First-principles data

We ran PBEsol on HSE06 geometries on the B_Ga–Vac_Ga complex in α-GaN (charge -1, spin 1, about C1 symmetry, nucleus: N with 3 Ga at 1.92 to 1.93 Å, 3.63 Å from the atom with the most spin) and found that its ¹⁴N Fermi contact hyperfine constant is 11.8 MHz, its dipolar hyperfine coupling T of ¹⁴N (A∥ = A_iso + 2T) is 14.1 MHz, its ¹⁴N nuclear quadrupole coupling constant is 2.19 MHz and its spin density integrated over the atom's Voronoi cell is 0.623 electrons.
We ran r2SCAN ΔSCF on r2SCAN+rVV10 geometries on an I atom (bonded to Hf of the surface; accepting an H bond from O) of reacted HfI4 (split into HfI3 (on Hf and O) and I (on Hf)) on hydroxyl-covered monoclinic HfO2(-111) with OH densities of 2.3 nm⁻² (terminal) and 2.3 nm⁻² (bridging) (at a coverage of 0.76/nm²) (remark: not checked against measurements; other products may be lower) and found that its ΔBE(I 3d5/2) vs. I bonded to Hf in HfI4(g) is -2.92 eV, its I 3d5/2 initial-state shift vs. Hf-bound I in HfI4(g) is -2.00 eV and its final-state relaxation contribution to the I 3d5/2 chemical shift from iodine bonded to hafnium in the free HfI4 molecule is -0.92 eV.
When self-trapped holes (a peroxide at charge +2) in amorphous InGaZnO4 (cooled at 3 K/ps) (on atoms within a few Å of an O site at the top of the valence band, originally bonded to Zn at 1.89 Å, Zn at 1.94 Å, Zn at 1.99 Å, Zn at 2.10 Å) is calculated with HISS (remark: a learned potential made the glass; not checked against measurements, and a related check on crystals missed; one site in one model), the trap depth E_c − E_t (+2/0) is 1.83 eV and the trap level E_t − E_v (+2/0) is 1.56 eV.
We ran rev-vdW-DF2 on cluster of 3 Pt atoms on freestanding single-layer MoS2 with one S vacancy per 16 top-layer S sites (lowest-energy structure found, unreacted with the surface) (remark: the same calculation in r2SCAN+rVV10 missed its lab check; each separated part has a vacancy of its own) and found that its binding energy per atom relative to isolated adatoms (positive = bound) is -1.18 eV and its energy to remove one atom from the cluster as an isolated adatom is -1.25 eV.
We ran r2SCAN+rVV10 on a single Co atom adsorbed on the Mo(110) surface at a biaxial tensile strain of 3% (remark: functionals disagree on its spin) and found that its distance to the closest Mo atom at the transition state for the easiest surface hop is 2.38 angstrom, its adatom height at the transition state of the easiest hop, relative to the clean surface's outermost atom is 1.85 angstrom, its Bader charge at the transition state of the lowest-barrier hop is -0.22 e and its magnitude of the adatom's Hirshfeld spin moment at the transition state of the lowest-barrier hop is 1.99 μB.
When Vac_Ti in rutile TiO2 (charge -1, spin 1/2, about C1 symmetry, nucleus: O with 1 O at 1.30 Å and 2 Ti at 2.14 to 2.37 Å, 1.3 Å from the atom with the most spin) is calculated with PBEsol on HSE06 geometries (remark: this charge is never the stable one; the state is in doubt), the ¹⁷O hyperfine coupling (A_xx + A_yy + A_zz)/3 is -16.9 MHz, the oxygen-17 anisotropic hyperfine constant b, defined by A∥ = a + 2b is -64.3 MHz, the ¹⁷O C_Q is -13.1 MHz and the spin density integrated over the atom's Voronoi cell is 0.383 electrons.
When Ir on Al's site in α-Al2O3 (R-3c) (net spin 0 μB at charge 0 and 1 μB at charge -1) is calculated with r2SCAN + one-dimensional multiphonon theory with HSE06 coupling (remark: the carrier changes its orbital on the way; from an extrapolated curve; such values missed their lab check badly, and real capture can be far faster), the direct non-radiative multiphonon capture cross-section for electrons at 300 K, defect initially in charge state 0 is 5.3e-15 cm².
We ran LAK + Boltzmann transport on Si-terminated fluorite NiSi2(111) with 7.3 N atoms per nm², deposited at random and annealed (mean of 2 samples, cut with its top layer 0.78 Å above the next (Ni) layer, 151 Å² surface cell) (remark: the same calculation in r2SCAN missed its lab check on pure metals) and found that its drift-momentum loss fraction 1 − p on electron scattering (specular = 0) is 0.709 and its (ρ − ρ_bulk)·d per surface of a thick film is 22.20 μΩ cm nm.
We ran PBEsol on C at the Σ7 (0001) twist grain boundary in hcp Ru (one solute atom per 1.33 nm²) (remark: only its sign in r2SCAN was checked against measurements) and found that its Rice-Wang change in work of separation per solute atom, solute at its most stable site on either fracture surface (negative if embrittling) is -0.21 eV.
We ran r2SCAN + dilute-defect thermodynamics on ZrSi (Cmcm) (0.2 at% Zr above stoichiometry) (remark: this method missed its lab check on diffusion in compounds; a lower path may exist) and found that its Q_eff (Zr vacancy, ∥ c, 300 °C), formation plus migration is 7.54 eV, its Arrhenius activation energy of D_c for the Si antisite-vacancy pair at 300 °C, including defect formation and migration is 13.83 eV and its effective activation energy of Zr interstitial diffusion along the c axis at 300 °C (formation + migration) is 7.55 eV.
We ran rev-vdW-DF2//r2SCAN+rVV10 on the reaction InH2* + F* + H2(g) → InH3* + HF(g) at a top In atom (originally bonded to 6 F) on InF3(01-12) slab (1.17 nm² slab cell) (remark: not checked against measurements; a state may be metastable) and found that its reaction energy of the ligand's uptake is 0.93 eV.
When C on Si's site next to a vacancy of Si in zinc-blende SiGe (F-43m) (an ordered alloy, net spin 1 μB at charge +1 and 0 μB at charge 0) is calculated with r2SCAN (remark: the same atoms are lower as another defect; the spin is unsure; may be a broken-symmetry spin state; one charge would lose its carrier to a band; this method missed its lab check), the trap level E_t − E_v (+1/0) is -0.05 eV and the trap depth E_c − E_t (+1/0) is 0.82 eV.